Computed values

DFT-PBEsol predicts that H$_2$K$_2$Te (C2/c) has a formation energy per atom of -0.61 eV atom⁻¹.
DFT-PBEsol predicts that Hf$_3$Rh$_2$Ru (P4/mmm) has a formation energy per atom of -0.82 eV atom⁻¹.
DFT-r2SCAN predicts that CrIr$_4$ (I4/m) (remark: doubtful: it includes the strain energy of another functional's geometry) has a formation energy per atom of -0.06 eV atom⁻¹.
optB88-vdW predicts that C$_8$H$_{18}$N$_2$Te$_4$ (C2/m) (remark: doubtful: it includes the strain energy of another functional's geometry) has a formation energy per atom of 0.02 eV atom⁻¹.